According to PET-MAD-S 1.6 (machine-learned potential), HfSi2C3 (P3m1) has a formation energy from the elements of -0.18 eV atom⁻¹. At the optB88-vdW level, hexagonal SnC<sub>6</sub> (tin carbide) (P6/mmm, #191) (remark: doubtful: it includes the strain energy of another functional's geometry) shows a formation energy from the elements of 0.32 eV atom⁻¹. At the WC level, tetragonal BaNi<sub>2</sub>GePb (I4mm, #107) (remark: doubtful: it includes the strain energy of another functional's geometry) shows a formation energy from the elements of -0.32 eV atom⁻¹. At the PBE level, trigonal CSi<sub>5</sub> (P3m1, #156) shows a formation energy from the elements of 0.27 eV atom⁻¹. According to r2SCAN+D3(BJ), trigonal ordered GaSe<sub>0.75</sub>S<sub>0.25</sub> (P3m1, #156) has a formation energy from the elements of -0.72 eV atom⁻¹. At the LDA level, In2B3Al3N8 (Pm) (remark: doubtful: it includes the strain energy of another functional's geometry) shows a formation energy from the elements of -0.79 eV atom⁻¹. According to WC, tetragonal TeMoO<sub>6</sub> (P4mm, #99) has a formation energy from the elements of -1.09 eV atom⁻¹. At the PET-MAD-S 1.6 (machine-learned potential) level, orthorhombic Al<sub>6</sub>GaPAs<sub>6</sub> (Imm2, #44) shows a formation energy from the elements of -0.61 eV atom⁻¹.